DFT results

r2SCAN with HSE06 band edges gives Cr at the Sc position (Cr_Sc) in Sc4In2O9 (space group P-3c1) (site 4d at 1/3 2/3 0.31) a transition level above valence band (0/-1) of 4.94 eV and a transition level below conduction band (0/-1) of 0.49 eV.
r²SCAN predicts that a defect pair of Nb at the Hf position and S at the O position (Nb_Hf–S_O) in monoclinic HfO2 (remark: Nb_Hf–S_O(+7) may not be converged; a level of Nb_Hf–S_O may be missing) has a transition level above valence band (+7/+5) of -0.11 eV.
HSE gives F at the S position (F_S) in Ba2HfSe2S2 (space group I4/mmm) a transition level above valence band (+1/0) of 1.41 eV and a transition level below conduction band (+1/0) of 0.00 eV.
DD-RSH-CAM gives a Sn antisite on the Sr site (Sn_Sr) in orthorhombic SrSnO3 (space group Pnma) (remark: further charges may be stable) a transition level above valence band (+2/0) of 3.25 eV and a transition level below conduction band (+2/0) of 1.60 eV.
r²SCAN gives a defect pair of C at a substitutional site and P at a substitutional site (C_Ge–P_Ge) in Ge a transition level above valence band (+1/0) of 0.14 eV and a transition level above valence band (0/-1) of 0.39 eV.
HSE gives a missing Bi atom (V_Bi) in Sr4Bi2O (space group I4/mmm) (remark: By its imaginary polar vibration the perfect crystal would distort at 0 K, and these numbers are for the undistorted form) a transition level above valence band (+2/+1) of 0.48 eV, a transition level below conduction band (+2/+1) of 0.94 eV, a transition level above valence band (+1/0) of 1.42 eV and a transition level below conduction band (+1/0) of 0.00 eV.
HSE gives a missing Ga atom (V_Ga) in Ag2GaBSe4 (space group I-4) a transition level above valence band (-2/-3) of 1.14 eV and a transition level below conduction band (-2/-3) of 0.79 eV.
HSE predicts that interstitial H (H_i) in BaAgP3O9 (space group P2_12_12_1) has a transition level above valence band (+1/-1) of 3.21 eV and a transition level below conduction band (+1/-1) of 1.92 eV.
HSE predicts that interstitial Sc in KScO2 (space group R-3m) has a transition level above valence band (+3/+1) of 3.90 eV and a transition level below conduction band (+3/+1) of 1.46 eV.
HSE predicts that O at the F position (O_F) in MgGaF5 (space group C222_1) (site 4a at 0.66 0 0) has a transition level above valence band (+1/0) of 1.73 eV, a transition level below conduction band (+1/0) of 6.61 eV, a transition level above valence band (0/-1) of 4.41 eV and a transition level below conduction band (0/-1) of 3.93 eV.
r2SCAN with HSE06 band edges gives P at the Se position (P_Se) in cubic FeSe2 a transition level above valence band (0/-1) of 1.49 eV and a transition level below conduction band (0/-1) of 0.09 eV.
r2SCAN+rVV10 with HSE06 band edges predicts that Ni at the Zn position (Ni_Zn) in ordered Cd0.875Zn0.125Te (space group F-43m) has a transition level above valence band (+1/0) of 0.06 eV, a transition level below conduction band (+1/0) of 1.55 eV, a transition level above valence band (0/-1) of 1.12 eV and a transition level below conduction band (0/-1) of 0.48 eV.
HSE gives B on N's site in Sr3BN3 (space group P4/mmm) (site 2g at 0 0 0.34) (remark: further charges may be stable) a transition level above valence band (-1/-2) of 0.80 eV and a transition level below conduction band (-1/-2) of 0.53 eV.
r2SCAN with HSE06 band edges gives As at the Ge position (As_Ge) in antifluorite Mg2Ge a transition level above valence band (+1/0) of 0.50 eV and a transition level below conduction band (+1/0) of 0.01 eV.
HSE predicts that a Se interstitial (Se_i) in Li2SnSe3 (space group Cc) has a transition level above valence band (+2/+1) of 0.65 eV, a transition level below conduction band (+2/+1) of 1.56 eV, a transition level above valence band (+1/0) of 0.82 eV and a transition level below conduction band (+1/0) of 1.39 eV.
r2SCAN with HSE06 band edges predicts that a missing Si atom (V_Si) in olivine-type Ca2SiS4 (remark: further charges may be stable) has a transition level above valence band (+2/0) of 1.55 eV, a transition level below conduction band (+2/0) of 2.70 eV, a transition level above valence band (0/-2) of 2.59 eV, a transition level below conduction band (0/-2) of 1.66 eV, a transition level above valence band (-2/-3) of 2.94 eV and a transition level below conduction band (-2/-3) of 1.31 eV.